{"compound": "solid C9H27B3N6 (SMILES CN(C)B1N(C)B(N(C)C)N(C)B(N(C)C)N1C)", "system": "molecular crystal, space group P-1, 2 formula units per primitive cell", "method": "rev-vdW-DF2", "lowest optical phonon wavenumber at Γ [cm-1]": 33}